Relaxed structures from a DFT study of the reaction Ir(C2H4)2(acac)* → Ir(C2H4)2* + acac* on Ir(111) precovered with 11.2 Al per nm²

They can include metastable forms and reference structures, such as a clean host or a free molecule. Learned potentials proposed many of the starting structures, and made any amorphous part.

A slab (Al18Ir150), relaxed in rev-vdW-DF2 with the first 100 atoms held:
168
Lattice="13.643 0 0 -6.8215 11.8152 0 0 0 30" pbc="T T F"
Ir 1.364 0.788 6
Ir 4.093 0.788 6
Ir 6.821 0.788 6
Ir 9.55 0.788 6
Ir 12.279 0.788 6
Ir 0 3.151 6
Ir 2.729 3.151 6
Ir 5.457 3.151 6
Ir 8.186 3.151 6
Ir 10.914 3.151 6
Ir -1.364 5.514 6
Ir 1.364 5.514 6
Ir 4.093 5.514 6
Ir 6.822 5.514 6
Ir 9.55 5.514 6
Ir -2.729 7.877 6
Ir 0 7.877 6
Ir 2.729 7.877 6
Ir 5.457 7.877 6
Ir 8.186 7.877 6
Ir -4.093 10.24 6
Ir -1.364 10.24 6
Ir 1.364 10.24 6
Ir 4.093 10.24 6
Ir 6.822 10.24 6
Ir 0 0 8.228
Ir 2.729 0 8.228
Ir 5.457 0 8.228
Ir 8.186 0 8.228
Ir 10.914 0 8.228
Ir -1.364 2.363 8.228
Ir 1.364 2.363 8.228
Ir 4.093 2.363 8.228
Ir 6.822 2.363 8.228
Ir 9.55 2.363 8.228
Ir -2.729 4.726 8.228
Ir 0 4.726 8.228
Ir 2.729 4.726 8.228
Ir 5.457 4.726 8.228
Ir 8.186 4.726 8.228
Ir -4.093 7.089 8.228
Ir -1.364 7.089 8.228
Ir 1.364 7.089 8.228
Ir 4.093 7.089 8.228
Ir 6.821 7.089 8.228
Ir -5.457 9.452 8.228
Ir -2.729 9.452 8.228
Ir 0 9.452 8.228
Ir 2.729 9.452 8.228
Ir 5.457 9.452 8.228
Ir 0 1.575 10.456
Ir 2.729 1.575 10.456
Ir 5.457 1.575 10.456
Ir 8.186 1.575 10.456
Ir 10.914 1.575 10.456
Ir -1.364 3.938 10.456
Ir 1.364 3.938 10.456
Ir 4.093 3.938 10.456
Ir 6.822 3.938 10.456
Ir 9.55 3.938 10.456
Ir -2.729 6.301 10.456
Ir 0 6.301 10.456
Ir 2.729 6.301 10.456
Ir 5.457 6.301 10.456
Ir 8.186 6.301 10.456
Ir -4.093 8.665 10.456
Ir -1.364 8.665 10.456
Ir 1.364 8.665 10.456
Ir 4.093 8.665 10.456
Ir 6.821 8.665 10.456
Ir -5.457 11.027 10.456
Ir -2.729 11.027 10.456
Ir 0 11.027 10.456
Ir 2.729 11.027 10.456
Ir 5.457 11.027 10.456
Ir 1.364 0.788 12.684
Ir 4.093 0.788 12.684
Ir 6.821 0.788 12.684
Ir 9.55 0.788 12.684
Ir 12.279 0.788 12.684
Ir 0 3.151 12.684
Ir 2.729 3.151 12.684
Ir 5.457 3.151 12.684
Ir 8.186 3.151 12.684
Ir 10.914 3.151 12.684
Ir -1.364 5.514 12.684
Ir 1.364 5.514 12.684
Ir 4.093 5.514 12.684
Ir 6.822 5.514 12.684
Ir 9.55 5.514 12.684
Ir -2.729 7.877 12.684
Ir 0 7.877 12.684
Ir 2.729 7.877 12.684
Ir 5.457 7.877 12.684
Ir 8.186 7.877 12.684
Ir -4.093 10.24 12.684
Ir -1.364 10.24 12.684
Ir 1.364 10.24 12.684
Ir 4.093 10.24 12.684
Ir 6.822 10.24 12.684
Ir 0.01 0.004 14.882
Ir -1.365 2.364 14.873
Ir 1.371 2.361 14.894
Ir 4.096 2.363 14.91
Ir 6.823 2.363 14.878
Ir 9.549 2.357 14.918
Ir -2.722 4.728 14.915
Ir 0.008 4.728 14.883
Ir 2.735 4.721 14.914
Ir 5.452 4.726 14.881
Ir 8.189 4.733 14.9
Ir -1.355 7.092 14.882
Ir 1.372 7.093 14.904
Ir 4.089 7.085 14.897
Ir 6.817 7.09 14.886
Ir 9.544 7.08 14.881
Ir 2.729 9.447 14.903
Ir 5.453 9.449 14.908
Ir -5.45 9.455 14.883
Ir -2.726 9.454 14.894
Ir 0.002 9.452 14.913
Ir -4.093 11.813 14.91
Ir -1.36 11.812 14.906
Ir 1.368 11.812 14.892
Ir 4.086 11.808 14.906
Ir -0.03 1.587 17.125
Ir 5.479 1.584 17.123
Ir 10.922 1.586 17.139
Ir -1.35 3.934 17.141
Ir 1.346 3.942 17.127
Ir 6.832 3.934 17.1
Ir -2.727 6.311 17.142
Ir -0.019 6.29 17.114
Ir 5.46 6.321 17.12
Ir 8.189 6.306 17.126
Ir -4.1 8.634 17.119
Ir -1.372 8.644 17.132
Ir 6.82 8.645 17.109
Ir 5.447 11.034 17.108
Ir 2.723 1.577 17.175
Ir 8.174 1.574 17.165
Ir 9.542 3.95 17.198
Ir 4.117 3.957 17.224
Ir 2.729 6.315 17.171
Ir 1.378 8.671 17.181
Ir 4.096 8.663 17.19
Ir -5.481 11.01 17.186
Ir -2.731 11.021 17.167
Ir 0.025 11.039 17.152
Ir 2.732 11.026 17.174
Al 13.444 0.044 19.158
Al 5.584 0.061 19.17
Al 9.527 0.785 19.187
Al 1.204 2.431 19.166
Al 4.189 2.368 19.202
Al 11.025 3.12 19.179
Al 8.038 3.167 19.19
Al 2.673 4.751 19.198
Al 5.781 4.914 19.176
Al -1.295 5.576 19.154
Al 9.504 5.709 19.169
Al 1.287 7.064 19.172
Al 5.571 7.798 19.183
Al 8.134 9.19 19.165
Al -2.741 9.269 19.157
Al 0.024 9.465 19.173
Al 4.174 10.253 19.189
Al -4.129 11.769 19.202
